DFT results

1. FeNi3Al4 (P4/mmm), -2.4% biaxial strain in the (100) plane: SCAN+rVV10 average DOS within approximately ±0.2 eV of the Fermi level 0.485 states/eV per atom, elastic strain energy 7.498 meV/atom, mean biaxial stress (tension positive) -5.109 GPa